First-principles data

stishovite (SiO2) (P42/mnm), (100) surface, 12.7 Å film | HSE06@PBE | ionization potential: 9.95 eV [measured: SiO2 (amorphous): ionisation energy 9.4 eV]
MgZn₂S₂Se(112̄0) surface (P3m1), 7.9 Å thick film | PW91 | ionization potential: 6.03 eV
3C-SiC (F-43m), (110) surface, 4.6 Å film, hydrogen-capped | PBE+D3(BJ) | ionization potential: 5.24 eV
Ga₂PAs(112̄0) surface (P3m1), 5.9 Å thick film | PBEsol+D3(BJ) | ionization potential: 5.42 eV
Sn₂GeSeTe₂(112̄0) surface (P3m1), 8.5 Å thick film | DFT-LDA | ionization potential: 4.85 eV
Mg2PBr (R3m), (11-20) surface, 12.7 Å film | PBE+D3 | ionization potential: 5.37 eV
GaBNP(112̄0) surface (R3m), 9.6 Å thick film | HSE06@PBE | ionization potential: 5.59 eV
Al₃BN₄, two-dimensional crystal | DFT-LDA | ionization potential: 5.65 eV